{"compound": "orthorhombic Sr2PtZn", "space_group": "Amm2", "method": "DFT-r2SCAN", "calculated E_gap [eV]": 0.00}
{"compound": "CdZnAl4O8", "space_group": "F-43m", "method": "PET-OMAD-S (machine-learned potential)", "lowest ω_opt(Γ) (< 0 if imaginary) [cm^-1]": 152.7, "direction-averaged lattice contribution to the thermal conductivity at 300 K [W/m·K]": 10.16, "orientation-averaged phonon thermal conductivity at 300 K for isotopically pure material [W/m·K]": 10.35}
{"compound": "CsYHgF6", "space_group": "P312", "system": "+2% uniaxial strain along [0001], other dimensions held", "method": "DFT-r2SCAN", "lowest ω_opt(Γ) (< 0 if imaginary) [cm^-1]": 51.34, "mean electronic dielectric constant ε∞": 2.064, "orientationally averaged refractive index in the long-wavelength limit": 1.437, "linear birefringence (e-ray index minus o-ray index)": -0.070}
{"compound": "monoclinic InGaAlPTe3", "space_group": "Cm", "method": "PET-OMat-S (machine-learned potential)", "bulk modulus B [GPa]": 33}
{"compound": "KNaCa2Cl2Br4", "space_group": "Amm2", "method": "DFT-r2SCAN", "calculated E_gap [eV]": 5.15}
{"compound": "tetragonal NaK2F3", "space_group": "I4/mmm", "method": "PET-MAD-S 1.6 (machine-learned potential)", "remark": "without LO-TO splitting", "highest optical phonon frequency at Γ [cm^-1]": 317}
{"compound": "tetragonal LaRu2As2", "space_group": "I4/mmm", "method": "DFT-PBEsol", "intrinsic resistivity at 300 K [uOhm cm]": 59.7}
{"compound": "rhombohedral BiTlF6", "space_group": "R-3", "system": "(10-10) plane strained biaxially by +2.4%", "method": "DFT-PBEsol", "remark": "without LO-TO splitting", "highest optical phonon frequency at Γ [cm^-1]": 500}
{"compound": "monoclinic Rb2NaRhI4Br2", "space_group": "C2/m", "system": "1 GPa", "method": "DFT-PBEsol", "average volume per atom [Å³ per atom]": 33.6}
{"compound": "Au2CuPSe4", "space_group": "I-4", "method": "DFT-HSE06", "effective mass of electrons [m₀]": 0.07}
{"compound": "RbAlO2", "space_group": "I-42d", "method": "DFT-PBEsol", "lowest ω_opt(Γ) (< 0 if imaginary) [cm^-1]": 69.70, "mean electronic dielectric constant ε∞": 2.904, "orientationally averaged refractive index in the long-wavelength limit": 1.704, "linear birefringence (e-ray index minus o-ray index)": -0.010}
{"compound": "Rh3Cu", "space_group": "P4/mmm", "method": "r2SCAN+rVV10", "remark": "doubtful: it includes the strain energy of another functional's geometry", "formation energy [eV/atom]": 0.04}
{"compound": "hexagonal CuZn2Ge", "space_group": "P6_3/mmc", "method": "OFR2", "formation energy [eV/atom]": 0.14}
{"compound": "rhombohedral MnCaSe2", "space_group": "R-3m", "method": "AM05", "remark": "not the ground state; doubtful: it includes the strain energy of another functional's geometry", "formation energy [eV/atom]": -1.07}
{"compound": "rhombohedral HfSeH2", "space_group": "R3m", "method": "GW (G0W0@HSE06)", "calculated lowest direct bandgap [eV]": 1.673}
{"compound": "cubic Al4N3P", "space_group": "P-43m", "method": "revPBE0", "remark": "doubtful", "calculated E_gap [eV]": 1.32}
{"compound": "trigonal TaNb2SiC4", "space_group": "P3m1", "method": "PBEsol+DMFT", "maximum long-time d-shell magnetic moment in the paramagnetic phase [μ_B]": 0.115, "maximum equal-time d-shell moment [μ_B]": 1.645, "quasiparticle mass renormalisation": 1.051}
{"compound": "cubic barium aluminum niobate", "space_group": "Fm-3m", "method": "r2SCAN+D3(BJ)-ATM", "lowest ω_opt(Γ) (< 0 if imaginary) [cm^-1]": 141.0, "mean electronic dielectric constant ε∞": 4.533, "orientationally averaged refractive index in the long-wavelength limit": 2.129, "linear birefringence (e-ray index minus o-ray index)": 0.000}
{"compound": "tetragonal RuIn3", "space_group": "P4_2/mnm", "system": "(110) plane strained biaxially by +1%", "method": "DFT-HSE06", "calculated lowest direct bandgap [eV]": 1.018, "E(ε) − E(0) [meV/atom]": 2.519, "mean in-plane stress (negative in compression) [GPa]": 1.790}
{"compound": "orthorhombic Ti2NbCo6Ga3", "space_group": "Immm", "method": "r2SCAN+rVV10", "electronic density of states near the Fermi level (within about 0.4 eV) [states/eV per atom]": 0.386, "spin polarisation near the Fermi level [%]": 66.25, "maximum site-projected spin moment [μ_B]": 0.945}
{"compound": "orthorhombic ordered Mo0.5W0.5Au4", "space_group": "Cmmm", "method": "EAM (force field)", "bulk modulus B [GPa]": 157}
{"compound": "BaRaCaSO6", "space_group": "F-43m", "method": "DFT-r2SCAN", "formation energy [eV/atom]": -2.35}
{"compound": "NaCsSeO4", "space_group": "I-4", "method": "DFT-PBEsol", "average volume per atom [Å³ per atom]": 23.2}
{"compound": "tetragonal SnGeSi4", "space_group": "I-4m2", "method": "DFT-PBEsol", "bulk modulus B [GPa]": 78}